* CsSnF2Br (Cm), neutral Sn vacancy, 35-atom cell, from the pure elements: DFT-PBEsol formation energy 0.75 eV
* BaZrN2 (P4/nmm), (1 0 0)-oriented surface, 6.2 Å thick film: DFT-PBEsol surface energy 1.15 J/m2